DFT results

Crystal  Symmetry  Method  Result
FeOCl·2H2O  P21  PBE  largest atomic magnetic moment 3.12 μB; J_s 0.00 T; magnetic energy difference ΔE = E_other − E_FM (lowest-energy other order) -626 meV per magnetic atom
CrWP2  No. 194  r2SCAN  largest atomic magnetic moment 2.56 μB; J_s 0.00 T; magnitude of the spin polarization at the Fermi level 0.0 %; magnetic energy difference ΔE = E_other − E_FM (lowest-energy other order) -182 meV per magnetic atom